Calculated properties

When the band of the rock of CH3 bonded to Si (the highest in wavenumber of 4 such; one mode per cell) at the reacting site after the step O-H* + SiMe3Cl → O-SiMe2Cl* + CH4 on (101)-oriented alpha-cristobalite SiO2 with 4.9 Q3 Si-OH surface sites per nm² (slab model with a cell area of 1.6 nm²) is calculated with r2SCAN+rVV10 (remark: such values missed their lab check in r2SCAN+rVV10; the product may have lower forms), the harmonic wavenumber is 868 cm-1.
We ran r2SCAN+rVV10 on the band of the antisymmetric B-H stretch of BH2 bonded to two Ge (one mode per cell) at the reacting site after the step BH3(g) + H* → BH2* + H2(g) (at a surface Ge atom next to Ge) on H-covered Si(001)-2×1 (2.4 nm² cell) (remark: the product may have lower forms) and found that its harmonic wavenumber is 2588 cm-1, its anharmonic wavenumber (Morse estimate) is 2485 cm-1 and its harmonic wavenumber with D in place of H is 1936 cm-1.